AgInO8S2 (space group R-3, No. 148) by r2SCAN -> me* (∥ ab) 0.49 m₀, electron effective mass along c 0.52 m₀
Y4Te3Se2S2 (space group C2/m) by r²SCAN+rVV10 -> calculated volume deformation potential of the minimum direct band gap 1.65 eV, incompressibility K 52.9 GPa
SrPaMoO6 (space group P-31c) by HSE06 -> magnitude of the largest Mo magnetic moment within atomic spheres 0.52 μ_B
BF5Sn (space group Cc, No. 9) by r²SCAN+rVV10 -> electron DOS effective mass 4.5 m₀, conduction band effective density of states Nc at room temperature 2.4e+20 cm⁻³, energy separation to the next conduction band 0.00 eV, mh* 1.9 m₀, m*_DOS,h 1.9 m₀, effective DOS Nv (T = 300 K) 6.5e+19 cm⁻³
C3H15Mo3N3S4 (space group P-1, No. 2) by r²SCAN+rVV10 -> mh* (19° from b) 9.3 m₀, effective mass of holes at an angle of 4° to [111] 18 m₀, effective mass of holes at an angle of 13° to [1−1−1] 27 m₀
BaF4Sn (space group Amm2, No. 38) by r²SCAN + spin-orbit coupling -> r2SCAN+SOC band gap 3.50 eV
NiO2Te (space group P1, No. 1) by r²SCAN+U -> effective mass of electrons 4.20 m₀
CaGa6Rh (space group P4/mmm, No. 123) by r2SCAN -> maximum ρλ over the transport axes 21.9 ×10⁻¹⁶ Ω m²
chalcopyrite P2SiZn by r2SCAN -> mh (∥ ab) 0.49 m₀, c-axis hole effective mass 0.42 m₀; vs experimental value: hole mass = 0.4 m_e (300 K, Hall effect), hole mass = 0.4 m_e
Fe2RhAu (space group I4/mmm) by r2SCAN -> N(EF) 0.58 per eV per atom
Sr2CuUO6 (space group C2/m) by r2SCAN -> electron effective mass along [010] 36 m₀, electron m* at 5° relative to the c axis 42 m₀
K3Sb (space group P63/mmc) by r²SCAN+rVV10 -> ratio of bulk modulus to shear modulus 1.80, longitudinal speed of sound 3.20 km/s, shear sound velocity 1.81 km/s, average sound speed v_avg 2.01 km/s, Debye temperature (ΘD) 172 K, κL,min 0.31 W/m·K
Rh3Sb (space group I4/mmm, No. 139) by HSE06 -> calculated Eg 0.00 eV
AmKS2 (space group R-3m, No. 166) by r²SCAN+rVV10 -> hyperbolic bandwidth 0.15 eV, avg. Im ε_inter for λ from 800 to 2500 nm 1.8
Fe4Ni5Zn (space group Pmmm, No. 47) by r2SCAN -> intraband plasma frequency 6.22 eV, Fermi velocity vF (rms) 5.72 ×10⁵ m/s, ρλ 8.76 ×10⁻¹⁶ Ω m², minimum unscreened plasma frequency 5.27 eV, largest principal value of ωp 6.90 eV, ρλ product along the best axis 6.30 ×10⁻¹⁶ Ω m²
Cu4Zn (space group I4/m) by r2SCAN -> atomic volume 11.8 Å³ per atom
Sb2TaZr5 (space group I4/mcm, No. 140) by r2SCAN -> electric field gradient Vzz at Ta 9.08 ×10²¹ V/m², ηQ(Ta) 0.00, Ta quadrupolar coupling constant CQ (absolute value) 696 MHz, highest NQR transition frequency for Ta 149 MHz, electric field gradient Vzz at Sb 13.0 ×10²¹ V/m², ηQ(Sb) 0.97
RbS2SeTi (space group P-1, No. 2) by r²SCAN+rVV10 -> enthalpy of formation -1.40 eV per atom
Ag2Br6LiPd (space group P1, No. 1) by r²SCAN+rVV10 -> VB1–VB2 splitting in the spin channel of the VBM 0.02 eV
Cs4FeSe4 (space group P42/nmc) by r²SCAN+rVV10 -> mean Bader charge on cesium atoms 0.78 e, mean Bader charge on iron atoms 0.97 e, mean Bader charge on selenium atoms -1.02 e
CuNiSe2 (space group Pc, No. 7) by r2SCAN -> net magnetization 0.15 μB/atom
CuHfMnS4 (space group Imma, No. 74) by r2SCAN -> bulk elastic modulus 82 GPa
Ni3O12Pd4Sr (space group Im-3, No. 204) by HSE06 -> magnitude of the largest Ni magnetic moment within atomic spheres 1.64 μ_B
FeNbTi2 (space group P4/mmm, No. 123) by r2SCAN -> abs. cross section per particle volume (small sphere in water, 400–700 nm) 11 μm²/μm³, abs. cross section per particle volume (small sphere in water, 700–1350 nm) 3.5 μm²/μm³